Calculated properties

At the rev-vdW-DF2 level, CFC(O)O* → CC(O)O* + F* on Ir(111) (remark: this method missed its lab check) shows an E_a from the adsorbed reactant of 0.57 eV.

According to HSE06 on r2SCAN geometries, an In atom (bonded to 6 O; 3.79 Å from the defect) at an O vacancy (charge +2; the missing O was bonded to 2 Ga and 1 Zn; nearest metals Ga at 2.5 Å, Ga at 2.9 Å, Zn at 3.0 Å, Ga at 3.6 Å and In at 3.8 Å) in amorphous InGaZnO4 of low density (4.75 g/cm³) (remark: such values missed their lab check, which had only other elements; a learned potential made the glass) has a ¹¹⁵In nuclear quadrupole coupling constant (C_Q) of -183 MHz.

At the r2SCAN+rVV10 level, a vacuum-separated HfO₂ (111) slab containing 5 cation planes and constructed from the nonpolar orthorhombic structure (space group Pbcn) (indices referred to a 4.9 × 5.7 × 5.2 Å cell, in-plane lattice parameters optimized, as-cut areas used, clean surfaces) (remark: not checked against measurements; the film left that phase as it relaxed, and what it became depends on the search; the k-mesh can miss a band edge) shows an energy from the valence band maximum to the vacuum level (average of both surfaces) of 7.25 eV, a depth of the conduction band minimum below the vacuum level, averaged over both faces of 2.66 eV and a calculated E_g (counting any surface states) of 4.6 eV.

According to r2SCAN+rVV10, perovskite PbTiO3 ((001) film at +1% biaxial strain, space group Amm2) (remark: not checked against measurements) has an effective coordination number of Ti of 4.9, a largest deviation of Ti from its ideal lattice site of 0.28 Å and a largest deviation of O from its ideal lattice site of 0.03 Å.